crystal; space group; functional; formation energy [eV atom⁻¹]
Hf5BN3; R-3m; r²SCAN; -1.38